Crystal & Symmetry & System & Theory & Remark & Result \\
\hline
hcp Mg & P63/mmc & at 2 GPa & SCAN & doubtful & mean Fermi velocity ⟨vF⟩ 9.163 10⁵ m/s \\
Ca3Pb & No. 221 & -1.6% uniaxial strain parallel to [001] & PBE & - & mean Fermi velocity ⟨vF⟩ 2.505 10⁵ m/s; strain energy per atom 0.942 meV per atom; applied uniaxial stress (σ > 0 for tension) -0.662 GPa \\